DFT results

Task: estimate the DFT-r2SCAN result for an In atom (bonded to 6 O; 3.96 Å from the defect) at an O vacancy holding one H (charge -1; as H on metal; the missing O was bonded to 1 In, 1 Ga and 1 Zn; nearest metals Ga at 1.4 Å, In at 1.7 Å, Zn at 2.2 Å, Zn at 3.3 Å and In at 3.5 Å) in amorphous InGaZnO4 (remark: not checked against measurements; a learned potential made the glass; metals trap two of the electrons, and in HSE06 such forms are almost never as stable as charge +1; without the cell's charged background, about 0.2 eV higher per unit of positive charge; with the core hole its sign may differ).
Answer: In 1s binding energy shift in the initial-state approximation, relative to the In mean in the pristine film -0.11 eV and In 1s binding energy shift in the initial-state approximation, relative to the same atom without the defect -0.01 eV